DFT results

We ran r2SCAN+rVV10 with HSE06 band edges on orthorhombic PtSi(011) on a monoclinic Ta2O5(100) substrate (remark: this method failed a lab check: a barrier's change between two metals on one substrate) and found that its Schottky barrier Φ_n is 0.37 eV and its Schottky barrier Φ_p is 4.32 eV.
When cubic TiN(100) covered by cubic Cu(111) is calculated with r2SCAN+rVV10, the ideal work of separation is 1.80 J m⁻², the shortest interfacial contact distance is 2.15 angstrom and the contact potential difference V_CPD is 2.15 eV.
We ran r2SCAN+rVV10 on TiN(001) on TiB(101) (FeB structure) and found that its ideal work of separation is 2.48 J m⁻², its min(W_sep, 2γ_metal) is 2.48 J m⁻², its contact angle is 67 ° and its interface distance d_int is 1.92 angstrom.
We ran r2SCAN+rVV10 with HSE06 band edges on hexagonal V2GaC(0001) on a SiC(110) [F-43m] substrate (remark: this method failed a lab check: a barrier's change between two metals on one substrate) and found that its Schottky barrier Φ_n is 0.34 eV and its Schottky barrier Φ_p is 1.88 eV.
We ran r2SCAN with HSE06 band edges on the a-ZrO2/crystalline MoNbC2 interface (remark: a learned potential made the glass; doubtful) and found that its Schottky barrier Φ_p is 3.751 eV.
We ran HSE06 + SOC on the In0.125Al0.625Ga0.25As0.4375P0.5625/GaP0.125As0.875 interface (substrate: AlAs(001)) and found that its CBM of GaP0.125As0.875 relative to In0.125Al0.625Ga0.25As0.4375P0.5625 is -0.014 eV, its VBM of In0.125Al0.625Ga0.25As0.4375P0.5625 relative to GaP0.125As0.875 is -0.535 eV, its calculated energy gap of In0.125Al0.625Ga0.25As0.4375P0.5625 is 1.914 eV and its calculated energy gap of GaP0.125As0.875 is 1.365 eV.
When tetragonal Ca4P2O(001) covered by tetragonal BPO4(100) is calculated with r2SCAN+rVV10, the ideal work of separation is 0.36 J m⁻², the shortest interfacial contact distance is 2.46 angstrom and the dipole-induced potential shift at the interface is -0.26 eV.
When cubic NiSi2(110) on a tetragonal CuGaS2(110) substrate is calculated with r2SCAN+rVV10 with HSE06 band edges (remark: this method failed a lab check: a barrier's change between two metals on one substrate), the Schottky barrier Φ_n is 1.03 eV and the Schottky barrier Φ_p is 1.16 eV.
We ran r2SCAN+rVV10 on cubic HfC(100) covered by hexagonal NbAu2(10-10) and found that its ideal work of separation is 3.00 J m⁻², its shortest interfacial contact distance is 2.20 angstrom and its contact potential difference V_CPD is -0.13 eV.
When the Ga0.6875Al0.3125N/GaN interface (substrate: In0.3125Al0.6875N(0001)) is calculated with HSE06 + SOC (remark: this method failed a lab check: barrier for holes), the VBM of Ga0.6875Al0.3125N relative to GaN is -0.175 eV.
We ran r2SCAN+rVV10 with HSE06 band edges on F-43m GaAs(100) on F-43m GaP(100), fit 2 (remark: this method missed its lab check) and found that its CBM of GaAs relative to GaP is -0.38 eV.
When single-layer MoSe2 in contact with RuAl(110) is calculated with r2SCAN+rVV10 with HSE06 band edges (remark: this method failed a lab check: a barrier's change between two contacts, against spectra), the Schottky barrier Φ_n is 0.81 eV and the Schottky barrier Φ_p is 0.995 eV.
We ran r2SCAN+rVV10 on cubic Cu3NbSe4(110) covered by hexagonal Hf(10-11) (remark: this method failed a lab check: work of separation) and found that its ideal work of separation is 2.46 J m⁻².
We ran r2SCAN+rVV10 on cubic TaC(100) covered by cubic MgPd(100) and found that its ideal work of separation is 3.32 J m⁻², its shortest interfacial contact distance is 2.08 angstrom and its contact potential difference V_CPD is 0.93 eV.
When the tetragonal AgGaSe2(110)/tetragonal AgInS2(110) interface, lattice match 3 is calculated with r2SCAN+rVV10 with HSE06 band edges (remark: this method missed its lab check), the VBM of AgGaSe2 relative to AgInS2 is 0.43 eV and the CBM of AgGaSe2 relative to AgInS2 is 0.37 eV.
We ran HSE06 + SOC on the Cd0.5Zn0.5Se/CdTe0.0625S0.9375 interface (substrate: InP(001)) and found that its CBM of CdTe0.0625S0.9375 relative to Cd0.5Zn0.5Se is -0.219 eV, its VBM of Cd0.5Zn0.5Se relative to CdTe0.0625S0.9375 is 0.257 eV, its calculated energy gap of Cd0.5Zn0.5Se is 1.751 eV and its calculated energy gap of CdTe0.0625S0.9375 is 1.790 eV.
We ran a dielectric-dependent hybrid + SOC on the β-AlGa0.75In0.25O3/β-AlGaO3 interface (substrate: β-AlGaO3(−201)) and found that its CBM of β-AlGaO3 relative to β-AlGa0.75In0.25O3 is 0.263 eV, its calculated energy gap of β-AlGa0.75In0.25O3 is 5.849 eV and its calculated energy gap of β-AlGaO3 is 6.335 eV.
When the monoclinic Ca3WO6(10-1)/cubic CdS(110) interface is calculated with r2SCAN+rVV10 with HSE06 band edges, the VBM of Ca3WO6 relative to CdS is -1.36 eV and the CBM of Ca3WO6 relative to CdS is 1.15 eV.
When cubic CaF2(110) covered by orthorhombic ZnAs(010) is calculated with r2SCAN+rVV10, the ideal work of separation is 0.49 J m⁻², the shortest interfacial contact distance is 2.00 angstrom and the dipole-induced potential shift at the interface is 1.46 eV.
When Zr3Si2 on a Si(111) substrate, with segregated Zn is calculated with r2SCAN with HSE06 band edges (remark: this method failed its lab check), the Schottky barrier Φ_n is 0.23 eV and the Schottky barrier Φ_p is 0.89 eV.
We ran r2SCAN+rVV10 on orthorhombic Sr3Sn2O7(100) covered by cubic PtP2(100) and found that its ideal work of separation is 0.89 J m⁻², its shortest interfacial contact distance is 1.65 angstrom and its dipole-induced potential shift at the interface is 4.52 eV.
We ran r2SCAN with hybrid band edges on the interface between a-B0.8Ge0.2O1.6 and 4H-SiC (remark: a learned potential made the glass; this method failed a lab check: barrier for electrons) and found that its conduction band discontinuity (barrier for electrons) is 2.729 eV.
We ran r2SCAN with HSE06 band edges on ScCo2 on a SiGe(110) substrate (remark: this method failed its lab check) and found that its Schottky barrier Φ_n is 0.54 eV and its Schottky barrier Φ_p is 0.50 eV.
When the PbHfO3/Pb0.5Ca0.5SnO3 interface (substrate: Pb0.5Ca0.5SnO3(001)) is calculated with a dielectric-dependent hybrid + SOC (remark: this method failed a lab check: barrier for electrons), the CBM of Pb0.5Ca0.5SnO3 relative to PbHfO3 is 0.234 eV.